Compound & System & Theory & Remark & Result \\
\hline
gaseous ZnEt2(NCMe) & name: (acetonitrile)diethylzinc & r2SCAN-D4//ωB97X-D3(BJ) & not checked against measurements & first vertical ionization energy 7.44 eV; adiabatic ionisation potential (AIP) 6.70 eV \\
gaseous Ir(CO)2 & name: dicarbonyliridium & CCSD(T)//ωB97X-D3(BJ) & not checked against measurements & first vertical ionization energy 8.52 eV; EA (adiabatic) 2.15 eV; first VDE of the corresponding monoanion 2.81 eV \\
gaseous SnH2Br & name: bromodihydridotin & B2GP-PLYP-D3(BJ)//ωB97X-D3(BJ) & not checked against measurements & first vertical ionization energy 8.56 eV; adiabatic ionisation potential (AIP) 7.69 eV; E(neutral) − E(anion) with both at the neutral equilibrium geometry 1.88 eV; EA (adiabatic) 2.59 eV; first VDE of the corresponding monoanion 3.06 eV \\
gaseous RuI4 & name: ruthenium tetraiodide & r2SCAN-D4//ωB97X-D3(BJ) & not checked against measurements & first vertical ionization energy 7.88 eV; adiabatic ionisation potential (AIP) 7.99 eV \\
gaseous AlCl(OMe) & name: chloro(methoxo)aluminium & ωB97M-V//ωB97X-D3(BJ) & not checked against measurements & first vertical ionization energy 8.48 eV; adiabatic ionisation potential (AIP) 7.21 eV; E(neutral) − E(anion) with both at the neutral equilibrium geometry 1.54 eV; EA (adiabatic) 2.06 eV; first VDE of the corresponding monoanion 2.52 eV \\
gaseous CoCl(OH) & name: chloro(hydroxo)cobalt & r2SCAN-D4//ωB97X-D3(BJ) & not checked against measurements & first vertical ionization energy 9.58 eV; adiabatic ionisation potential (AIP) 9.45 eV; E(neutral) − E(anion) with both at the neutral equilibrium geometry 1.73 eV; EA (adiabatic) 1.91 eV; first VDE of the corresponding monoanion 2.15 eV \\
gaseous AlF2Br & name: bromodifluoroaluminium & CCSD(T)//ωB97X-D3(BJ) & - & first vertical ionization energy 11.83 eV; adiabatic ionisation potential (AIP) 11.30 eV \\
gaseous RuCp(SiH3)(CO) & name: carbonyl(cyclopentadienyl)(silyl)ruthenium & PBE0-D3(BJ)//ωB97X-D3(BJ) & not checked against measurements & first vertical ionization energy 7.87 eV; adiabatic ionisation potential (AIP) 7.19 eV; E(neutral) − E(anion) with both at the neutral equilibrium geometry 0.59 eV; adiabatic EA with rearrangement of the anion 1.33 eV; E(neutral) − E(anion) at the rearranged anion geometry 2.25 eV \\
gaseous AlMe(OMe)2 & name: dimethoxo(methyl)aluminium & ωB97M-V//ωB97X-D3(BJ) & not checked against measurements & first vertical ionization energy 10.14 eV; adiabatic ionisation potential (AIP) 9.48 eV \\
gaseous YH2(NH2) & name: amidodihydridoyttrium & PBE0-D3(BJ)//ωB97X-D3(BJ) & not checked against measurements & first vertical ionization energy 8.78 eV; adiabatic IP (cation undergoes rearrangement) 6.74 eV; E(neutral) − E(anion) with both at the neutral equilibrium geometry 0.40 eV; EA (adiabatic) 0.65 eV; first VDE of the corresponding monoanion 0.78 eV \\
gaseous AlCl2(StBu) & name: (tert-butanethiolato)dichloroaluminium & PBE0-D3(BJ)//ωB97X-D3(BJ) & not checked against measurements & first vertical ionization energy 9.31 eV; adiabatic ionisation potential (AIP) 8.78 eV; EA (adiabatic) 1.12 eV; first VDE of the corresponding monoanion 2.26 eV \\
gaseous O2 & name: oxygen & ωB97M-V//ωB97X-D3(BJ) & not checked against measurements; unsure, as CCSD(T) disagrees & first vertical ionization energy 12.68 eV \\